r2SCAN+rVV10 run on HfZrInAl (No. 99), iron-on-aluminum substitution, sublattice concentration 1/8 finished: N(E) within ~0.4 eV of E_F = 0.657 states/eV per atom, degree of spin polarisation around E_F = 7.28 %, highest spin magnetic moment among all atomic sites = 2.554 μ_B
HSE06 run on La₃CoAl₃Sn₂ (No. 157), neutral tin vacancy, simulation box of 27 atoms finished: N(E) within ~0.4 eV of E_F = 0.378 states/eV per atom
HSEsol run on Sr2Pt4PdGa3 (P-4m2) finished: N(E) within ~0.4 eV of E_F = 0.357 states/eV per atom
HSE06 run on B2 ruthenium aluminide (No. 221), zirconium-on-aluminum substitution, sublattice concentration 1/16 finished: N(E) within ~0.4 eV of E_F = 0.603 states/eV per atom
PBEsol run on Zr3Ti3Ge2Si (P31m), neutral Ge vacancy, 27-atom cell finished: N(E) within ~0.4 eV of E_F = 0.777 states/eV per atom
PBEsol run on YCoSb₂ (No. 129) finished: N(E) within ~0.4 eV of E_F = 0.593 states/eV per atom, degree of spin polarisation around E_F = -3.08 %, highest spin magnetic moment among all atomic sites = 0.769 μ_B
r²SCAN run on HfZr₉Ga₆O₂ (No. 12), dopant pair: middle finished: N(E) within ~0.4 eV of E_F = 0.539 states/eV per atom, pairwise interaction energy ΔE_int (positive = repulsive) = 0.006 eV
r²SCAN run on NiAs-type palladium monotelluride, chlorine-on-tellurium substitution, sublattice concentration 1/16 finished: N(E) within ~0.4 eV of E_F = 0.513 states/eV per atom
r2SCAN+rVV10 run on B2 CoFe finished: N(E) within ~0.4 eV of E_F = 0.427 states/eV per atom, degree of spin polarisation around E_F = -39.96 %, highest spin magnetic moment among all atomic sites = 3.098 μ_B; vs experimental value: ordered moment = 3 μB (B2, for Fe, ordered alloy, approximate value, polarised neutron diffraction)
PBEsol run on Ta4NbW5 (P4/mmm), Hf substituting for Nb, 1 in 4 finished: N(E) within ~0.4 eV of E_F = 0.768 states/eV per atom
rVV10 run on Mo₃VS₆Se₂ (No. 6), neutral antisite selenium on the sulfur sublattice (site 2 of 6), simulation box of 24 atoms finished: N(E) within ~0.4 eV of E_F = 0.361 states/eV per atom
HSE06 run on La₅ZnPb₃ (No. 193), neutral zinc vacancy, simulation box of 36 atoms finished: N(E) within ~0.4 eV of E_F = 0.809 states/eV per atom